First-principles data

compound; method; shortest nearest-neighbour distance across the interface [Å]; interface dipole Δ [eV]
cubic FeCo (110)/monoclinic As2Te3 (001); r2SCAN+rVV10; 2.36; 0.73
kagome CoSn (0001)/rhombohedral Sr3P2O8 (0001); r2SCAN+rVV10; 2.56; 2.32